Calculated properties

## CH3CH2CH3* → CH3CH2CH2* + H* on Si-terminated HfSi(210) (b < c < a)
optB88-vdW//rev-vdW-DF2 results
remark: the same calculation in rev-vdW-DF2 missed its lab check
energy barrier for the surface reaction from the adsorbed initial state: 1.14 eV
apparent activation energy relative to the gas-phase reactant: 0.60 eV

## O vacancy holding one H in amorphous Ga-Zn oxide (Ga:Zn = 1:1), charge state 0, H bonded to Ga (1.56 Å), closest O 2.40 Å away from H
r2SCAN results
remark: a learned potential made the glass
QTAIM charge of H: -0.40 e

## t-phase (P42/nmc) Hf0.5Zr0.5O2 with Y and Ga dopants on 3.12% and 3.12% of the cation sites and compensating vacancies on 1.56% of the O sublattice, no applied stress, one SQS realization with cell contents Hf15Zr15YGaO63
PBEsol results
remark: not checked against measurements; the tetragonal cell is distorted, and is tetragonal only on average
tr(ε_∞)/3: 5.27

## pair of neutral Co and W atoms in vacuum, most stable electronic state found, E = 0 for the dissociated atoms
scalar-relativistic LDA results
remark: not checked against measurements; lacks spin-orbit coupling, which matters here
pair potential V(r) at r = 1 Å: 124.8 eV
pair potential V(r) at r = 1.1 Å: 71.12 eV
pair potential V(r) at r = 1.2 Å: 39.10 eV
pair potential V(r) at r = 1.3 Å: 20.02 eV
pair potential V(r) at r = 1.4 Å: 8.823 eV
pair potential V(r) at r = 1.5 Å: 2.366 eV

## molybdenite (MoS2) (P63/mmc, #194), Cl dopant on a S site (Cl_S), 2H polytype, at the measured lattice, charge +1, atom: Mo with 5 S at 2.39 to 2.40 Å and 1 Cl at 2.47 Å, 2.5 Å from the defect
r2SCAN ΔSCF results
remark: such values missed their lab check, which had only other elements
E_B(Mo 3d) − E_B(Mo 3d, perfect crystal): 0.59 eV
Mo 3d BE shift due to initial-state effects, relative to the perfect lattice: 0.63 eV
screening contribution to the Mo 3d binding-energy shift with respect to the pristine crystal: -0.04 eV

## gas-phase ion-pair formation e⁻ + TaF5(NCMe) → TaF5⁻ + MeCN⁺ + e⁻, NCMe: acetonitrile
ωB97M-V//ωB97X-D3(BJ) results
remark: not checked against measurements
reaction threshold energy from thermochemistry at 0 K: 11.65 eV

## atomic N adsorbed on chlorinated rutile TiO2(110), with 2.6 terminal Cl and 2.6 bridging Cl per nm², coverage 0.87 per nm², reacted: NCl (with Cl from the surface, on Ti)
RPBE-D3//r2SCAN+rVV10 results
remark: not checked against measurements; depends on the slab's thickness; other products may be lower
reaction energy for chemisorption from the gas, with reaction at the surface (negative = exothermic): -2.05 eV

## alpha-Al2O3 (R-3c), P on O's site
r2SCAN results
unpaired-electron count n_unp at a net charge of +7: 0.0
unpaired-electron count n_unp at a net charge of +5: 0.0
unpaired-electron count n_unp at a net charge of +4: 1
unpaired-electron count n_unp at a net charge of +3: 0.0
unpaired-electron count n_unp at a net charge of +1: 0.0
unpaired-electron count n_unp at a net charge of 0: 1

## NH3 adsorbed on Si-terminated IrSi(011) (axes b < a < c)
optB88-vdW//rev-vdW-DF2 results
remark: the same calculation in rev-vdW-DF2 missed its lab check on binding energies
harmonic Gibbs free energy of adsorption at 10 Pa and 200 °C: -0.05 eV
harmonic Gibbs free energy of adsorption at 10 Pa and 300 °C: 0.17 eV
harmonic Gibbs free energy of adsorption at 10 Pa and 400 °C: 0.39 eV

## silicon (110), monolayer hydrogen-terminated (one H per top Si atom), after 7.2 H per nm² are replaced by bromine, reaction H(surface) + HBr(g) → Br(surface) + H2(g), surface unit cell of 1.25 nm²
RPBE//r2SCAN+rVV10 results
remark: r2SCAN+rVV10 missed its lab check on metals; a rebuilt layer, which a real surface needn't reach
coverage-averaged reaction energy, 0 → this coverage: -0.42 eV
mean reaction energy between 4.8 nm⁻² and this coverage: -0.31 eV

## polar Pca2₁ HfO2 containing Er on 12.5% of cation sites together with compensating O-site vacancies on 3.12% of O sites, σ = 0, Hf28Er4O62 SQS (one configuration), homogeneous P reversal through P4_2/nmc
PBEsol results
remark: the same calculation in r2SCAN+rVV10 missed its lab check; real films switch at far lower fields
intrinsic switching field from the maximum slope of the energy path, forward: 9.1 MV/cm
intrinsic coercive field from the maximum slope of the switching path, backward: 3.0 MV/cm

## reactant adduct in the vapor-phase ligand-exchange step MoO2Cl2 + BH3 → MoH(O)2Cl + BH2Cl, spin singlet
ωB97X-D3(BJ) results
d(Mo–Cl) for the bond broken by the reaction: 2.28 angstrom
Mayer bond order of the Mo–Cl bond broken in the reaction: 1.07
d(B–H) for the bond broken by the reaction: 1.39 angstrom
Mayer bond order of the B–H bond broken in the reaction: 0.42
Mo–H separation for the bond created by the reaction: 1.82 angstrom
bond order (Mayer) of the Mo–H bond formed on going from reactants to products: 0.52